Calculated properties

Formula & Case & Functional & Remark & Length of the new Ta-O bond in the product [Å] \\
\hline
amorphous SiO2 with 4.1 OH groups per square nanometer & reaction O-H* + O-Ta(NMe2)4* → (O)2Ta(NMe2)3* + HNMe2 (later ligand exchange; following O-H* + Ta(NMe2)5 → O-Ta(NMe2)4* + HNMe2; the grafted Ta is bonded to one O of the surface), 1.45 nm² cell & r2SCAN+rVV10 & one patch of a glass that a learned potential made & 1.99 \\